Calculations on Br2 F1 Nb1 O1 (Imm2) with rev-vdW-DF2 yield a density of 3.91 g/cc and a formation energy ΔE_cp relative to the most competing phases of 68 meV per atom.

With r2SCAN+rVV10, we obtain for O1 S3 V2 (P2_1/m) (remark: the magnetic order is undecided) a net magnetization of 0.33 μB per atom.

With r²SCAN, we obtain for CoAl2 (Fddd) a bulk modulus B of 133 GPa.

With r²SCAN, we obtain for Ca3 Cu2 Ru1 (Pnma) a density of 4.05 g/cc, a formation energy ΔE_cp relative to the most competing phases of 37 meV per atom, a cohesive energy of 3.43 eV per atom and a DOS at the Fermi level of 0.50 per eV per atom.

With HSE06+D3, we obtain for Bi1 S3 Sb1 (Pnma) an atomic volume of 23.3 Å3/atom.

With r2SCAN+U, we obtain for FeMoF6 (Imma) a formation energy ΔE_cp relative to the most competing phases of 32 meV per atom.

Calculations on Ge2 O6 Ta1 (P2_1/c) with r²SCAN yield an atomic volume of 10.9 Å3/atom.

Calculations on La2 N3 Sc1 (P3) with r²SCAN yield a density of 6.13 g/cc, a formation energy ΔE_cp relative to the most competing phases of 87 meV per atom and a cohesive energy of 6.04 eV per atom.

Calculations on CoSi2Bi (Pmmn) with r2SCAN+rVV10 yield a net magnetization of 0.00 μB per atom.

With r2SCAN+U+rVV10, we obtain for Rh2O3 (R-3c) a density of 8.03 g/cc. Experimentally, it has a density of 8.2 g/cm³ (hexagonal, 298 K).

With r²SCAN, we obtain for lithium scandium oxide (R-3m) a net magnetization of 0.00 μB per atom.

With r²SCAN, we obtain for Al1 Cr2 La2 N5 (P2_1/c) an E_form of -1.20 eV per atom.

Calculations on As1 La1 S1 (Pnma) with r2SCAN+rVV10 yield a bulk modulus B of 75 GPa.

Calculations on C1 Mo2 Nb3 (P2_1/m) with r²SCAN yield an E_form of -0.29 eV per atom.

Calculations on Mg1 Sc2 Te4 (C2/m) with r2SCAN+rVV10 yield a density of 5.10 g/cc and a cohesive energy of 4.20 eV per atom.

Calculations on Fe4 Ir9 Rh3 (P-42m) with r²SCAN yield an atomic volume of 13.7 Å3/atom.

Calculations on Ac1 Ge3 V1 (P6_3/mmc) with GGA-PBEsol yield a bulk modulus B of 103 GPa.

With r2SCAN+U, we obtain for KMoO2 (R-3m) an E_form of -1.92 eV per atom.

With r2SCAN+rVV10, we obtain for the (01-15) face of K2 Sb2 Te3 (R-3m) (remark: perhaps lowered by a distortion) an E_surf of 0.01 J/m2.

Calculations on CdPb2As2 (R-3m) with r2SCAN+rVV10 yield a net magnetization of 0.00 μB per atom.

With r²SCAN, we obtain for ScNb2N3 (P-1) (no spin) a density of 6.46 g/cc, a cohesive energy of 6.70 eV per atom and a DOS at the Fermi level of 0.272 per eV per atom.

Calculations on NaTcPO5 (P321) with HSE yield a maximum atomic magnetic moment μ_max of 1.40 Bohr magnetons, a μ_0M of 0.00 T and an energy advantage of parallel spin alignment over the best alternative arrangement of -327 meV per magnetic atom.

With r2SCAN+U, we obtain for Ni3 O4 Zn1 (R3m) an E_form of -1.27 eV per atom.

With r²SCAN, we obtain for In2 Ti5 W3 (P4/nmm) (remark: the magnetic order is undecided) a net magnetization of 0.00 μB per atom.